Calculations on wurtzite GaN (space group P63mc) (+1.5% biaxial strain in the (0001) plane) with Tersoff (force field) yield a lowest Γ-point phonon frequency excluding acoustic modes (imaginary reported as negative) of 151.8 cm-1.
Calculations on cubic calcium iron hydride (space group Fm-3m) with MACE-MPA-0 (machine-learned potential) yield a lowest Γ-point phonon frequency excluding acoustic modes (imaginary reported as negative) of 196.7 cm-1.
With PBEsol, we obtain for trigonal ordered LiCl0.5Br0.5 (space group P3m1) ((0001)-plane biaxial strain: +1%) a lowest Γ-point phonon frequency excluding acoustic modes (imaginary reported as negative) of 60.10 cm-1 and an average ε∞ of 2.691.
Calculations on a 2D sheet of germanium selenide with PBEsol yield a lowest Γ-point phonon frequency excluding acoustic modes (imaginary reported as negative) of 70.47 cm-1.
Calculations on monoclinic Pt2AuAg (space group P2/m) with EAM (force field) yield a lowest Γ-point phonon frequency excluding acoustic modes (imaginary reported as negative) of 57.53 cm-1.
Calculations on orthorhombic CdHg2Zn2Te5 (space group Imm2) (uniaxial ε_[100] = +2.25%, ε⊥ = 0) with Stillinger-Weber (force field) yield a lowest Γ-point phonon frequency excluding acoustic modes (imaginary reported as negative) of 33.93 cm-1.
Calculations on orthorhombic Pd5CoGe3 (space group Amm2) with PET-OMat-S (machine-learned potential) yield a lowest Γ-point phonon frequency excluding acoustic modes (imaginary reported as negative) of 56.51 cm-1.
Calculations on CsCl-type cesium iodide (space group Pm-3m) ((110)-plane biaxial strain: -2.4%) with PBE yield a lowest Γ-point phonon frequency excluding acoustic modes (imaginary reported as negative) of 43.78 cm-1, an average ε∞ of 3.260 and a direction-averaged n(0) of 1.806. Experiment gives unstrained CsI (CsCl structure, Pm-3m) a refractive index of 1.7876 (at 589 nm, 298 K). Experiment gives unstrained CsI (Pm-3m) an electronic permittivity of 3.07.
Calculations on GeBiSbSe4 (space group I-4m2) with PET-OMAD-S (machine-learned potential) yield a lowest Γ-point phonon frequency excluding acoustic modes (imaginary reported as negative) of -113.7 cm-1.
With LDA, we obtain for trigonal SiH (space group P-3m1) ((0001) plane strained biaxially by -3%, remaining dimensions unchanged) a lowest Γ-point phonon frequency excluding acoustic modes (imaginary reported as negative) of 402.6 cm-1.
Calculations on CsRbI2 (space group P4/mmm) with PBEsol yield a lowest Γ-point phonon frequency excluding acoustic modes (imaginary reported as negative) of 36.13 cm-1, an average ε∞ of 3.428, a direction-averaged n(0) of 1.851 and a ne − no of 0.000.
Calculations on L10 NiCu (space group P4/mmm) with EAM (force field) yield a lowest Γ-point phonon frequency excluding acoustic modes (imaginary reported as negative) of 197.4 cm-1.
Calculations on Sn2SeTe (space group R-3m) with PBEsol yield a lowest Γ-point phonon frequency excluding acoustic modes (imaginary reported as negative) of 34.20 cm-1.
With PBEsol, we obtain for orthorhombic TiMo (space group Cmmm) a lowest Γ-point phonon frequency excluding acoustic modes (imaginary reported as negative) of 175.4 cm-1.
Calculations on trigonal ordered In0.5Al0.5As (space group P-3m1) (cell parameters taken from GaAlAs2) with optB88-vdW yield a lowest Γ-point phonon frequency excluding acoustic modes (imaginary reported as negative) of 96.81 cm-1.
With PET-OMat-S (machine-learned potential), we obtain for IrO2 (space group Pa-3) (-1% biaxial strain in the (111) plane) a lowest Γ-point phonon frequency excluding acoustic modes (imaginary reported as negative) of 187.2 cm-1.
Calculations on tetragonal Th2PO2I (space group P4mm) with r2SCAN yield a lowest Γ-point phonon frequency excluding acoustic modes (imaginary reported as negative) of 58.57 cm-1.
With AM05, we obtain for cubic RuSi2 (space group Fm-3m) (cell parameters taken from NiSi2) a lowest Γ-point phonon frequency excluding acoustic modes (imaginary reported as negative) of 370.2 cm-1.
With MACE-MPA-0 (machine-learned potential), we obtain for tetragonal BaSrMn2O6 (space group P4/mmm) (remark: not the ground state) a lowest Γ-point phonon frequency excluding acoustic modes (imaginary reported as negative) of -118.7 cm-1.
Calculations on orthorhombic AuCdPb8 (space group C222) with PET-OMat-S (machine-learned potential) yield a lowest Γ-point phonon frequency excluding acoustic modes (imaginary reported as negative) of 17.30 cm-1.
Calculations on PtCu (space group P4/mmm) (at 3 GPa) with PBE yield a lowest Γ-point phonon frequency excluding acoustic modes (imaginary reported as negative) of 147.0 cm-1.
Calculations on Ag2Sb2S3Te3 (space group Cm) with MACE-MPA-0 (machine-learned potential) yield a lowest Γ-point phonon frequency excluding acoustic modes (imaginary reported as negative) of -26.38 cm-1.
With PBE, we obtain for alpha-molybdenum disilicide (space group I4/mmm) ((110) plane strained biaxially by +1.5%, remaining dimensions unchanged) a lowest Γ-point phonon frequency excluding acoustic modes (imaginary reported as negative) of 240.6 cm-1.
Calculations on beta-vanadium pentoxide with CHGNet 0.3.0+D3(BJ) (machine-learned potential) (remark: doubtful: it relaxed to a cell whose proportions differ from the given one's by over 8%) yield a lowest Γ-point phonon frequency excluding acoustic modes (imaginary reported as negative) of 73.75 cm-1.
Calculations on tetragonal NaLiAsPN4 (space group I-4) with PET-OMAD-S (machine-learned potential) yield a lowest Γ-point phonon frequency excluding acoustic modes (imaginary reported as negative) of 168.3 cm-1.
With Stillinger-Weber (force field), we obtain for Zn4SSe2Te (space group Amm2) a lowest Γ-point phonon frequency excluding acoustic modes (imaginary reported as negative) of 79.06 cm-1.
Calculations on TaSi5C6 (space group P3m1) with MACE-MPA-0 (machine-learned potential) yield a lowest Γ-point phonon frequency excluding acoustic modes (imaginary reported as negative) of 76.25 cm-1.
With PET-MAD-S 1.6 (machine-learned potential), we obtain for trigonal ordered CuS0.5Se0.5 (space group P3m1) a lowest Γ-point phonon frequency excluding acoustic modes (imaginary reported as negative) of 48.44 cm-1.
Calculations on NiCuAl5 (space group R3m) with EAM (force field) yield a lowest Γ-point phonon frequency excluding acoustic modes (imaginary reported as negative) of 50.27 cm-1.
With r2SCAN, we obtain for trigonal SnSi5 (space group P3m1) a lowest Γ-point phonon frequency excluding acoustic modes (imaginary reported as negative) of 71.62 cm-1.
With LDA, we obtain for monoclinic AsSbSeTe2 (space group P2_1/m) a lowest Γ-point phonon frequency excluding acoustic modes (imaginary reported as negative) of 49.37 cm-1.
With PBE, we obtain for SrBaHf2O6 (space group P4/mmm) a lowest Γ-point phonon frequency excluding acoustic modes (imaginary reported as negative) of 40.86 cm-1, an average ε∞ of 4.503, a direction-averaged n(0) of 2.122 and a ne − no of -0.001.